[LDA] C2BiSbO6 in R3m (remark: doubtful: the cell and its end members may not have kept one structure): ΔE_mix vs. R-3m CBiO3 and R-3m CSbO3 = 0.932 meV per atom